Calculated properties

crystal & space group & functional & remark & highest zone-center phonon [cm⁻¹] \\
\hline
Al2PdZr2 & No. 127 & EAM (force field) & without LO-TO splitting & 330 \\
ZnPt2SrGe & No. 119 & GGA-PBEsol & without LO-TO splitting & 203 \\
MoNb8 & No. 139 & PET-MAD-S 1.6 (machine-learned potential) & without LO-TO splitting & 196 \\
FeCoNi4 & Pmm2 & PET-OMat-S (machine-learned potential) & without LO-TO splitting & 275 \\
Sc4GeO8 & No. 12 & GGA-PBEsol & without LO-TO splitting & 700 \\
Mo5W6Nb & No. 71 & PET-OMAD-S (machine-learned potential) & without LO-TO splitting & 254 \\
SrB2C2 & No. 127 & PET-OMat-S (machine-learned potential) & without LO-TO splitting & 1244 \\
Sc2GeTe & No. 194 & MACE-MPA-0 (machine-learned potential) & without LO-TO splitting & 246 \\
RuNiCaGe2 & No. 119 & MACE-MPA-0 (machine-learned potential) & without LO-TO splitting & 230 \\
TaV2Mn3 & P4/mmm & MACE-MPA-0 (machine-learned potential) & without LO-TO splitting & 273 \\
Ru3MoV2 & No. 123 & MACE-MPA-0 (machine-learned potential) & without LO-TO splitting & 266 \\
Ga4Rh5Ti & No. 123 & GGA-PBEsol & without LO-TO splitting & 274 \\
manganese gallate & No. 12 & SevenNet-l3i5 (machine-learned potential) & not the ground state; without LO-TO splitting & 607 \\
NbTiCN & No. 12 & MACE-MPA-0 (machine-learned potential) & without LO-TO splitting & 641 \\
Y3NbRu4 & P4/mmm & GGA-PBEsol & without LO-TO splitting & 257 \\
AlCuNiCo & No. 216 & MACE-MPA-0 (machine-learned potential) & without LO-TO splitting & 303 \\